* Ca2RuNiGe2 [P-4m2], Ir substituting for Ru, 1 in 4: r2SCAN meta-GGA substitutional energy -0.3 eV
* Zr₂TiNb₃N₆ [P3m1, #156], S-for-N substitution (S_{N}) (site 3 of 6), 1 out of 24: HSE06 hybrid DFT (remark: doubtful: it includes the strain energy of another functional's geometry) substitutional energy 2.9 eV
* Ba₂GeSe₄ [P2₁/m, #11], S-for-Se substitution (S_{Se}) (site 2 of 3), 1 out of 16: GGA-PBEsol substitutional energy -0.1 eV
* MoNiAl₁₀ [R3̄, #148], Fe-for-Ni substitution (Fe_{Ni}), 1 out of 4: r2SCAN meta-GGA substitutional energy 0.2 eV
* TiCu₂Al₄ [R3m, #160], Zr-for-Ti substitution (Zr_{Ti}), 1 out of 4: PET-OMAD-S (machine-learned potential) substitutional energy 0.2 eV
* Ta₄GaAlC₂ [P6̄m2, #187], P-for-C substitution (P_{C}), 1 out of 8: SOGGA (remark: doubtful: it includes the strain energy of another functional's geometry) substitutional energy 2.3 eV
* Ti₃Ni [Pm3̄n, #223], Zn-for-Ni substitution (Zn_{Ni}), 1 out of 8: r2SCAN+rVV10 substitutional energy 0.1 eV
* Ti₃Fe₈Al [P3m1, #156], Mg-for-Ti substitution (Mg_{Ti}) (next to 1 Al, 12 Fe and 3 Ti), 1 out of 9: r2SCAN meta-GGA (remark: doubtful) substitutional energy 1.3 eV
* Al₃P₂Sb [P3m1, #156], S-for-P substitution (S_{P}) (site 1 of 2), 1 out of 18: PET-MAD-S 1.6 (machine-learned potential) substitutional energy -0.2 eV
* ScTe₂ [C2/m, #12], In-for-Sc substitution (In_{Sc}), 1 out of 10: r2SCAN+SOC (remark: doubtful: it includes the strain energy of another functional's geometry) substitutional energy 3.2 eV
* Y₆As₂PTe₃ [P1̄, #2], Se-for-Te substitution (Se_{Te}) (site 2 of 2), 1 out of 9: r2SCAN+SOC (remark: doubtful: it includes the strain energy of another functional's geometry) substitutional energy -0.8 eV
* β-Ge₃N₄ [P6₃/m, #176], Au-for-Ge substitution (Au_{Ge}), 1 out of 18: GGA-PBEsol substitutional energy 6.6 eV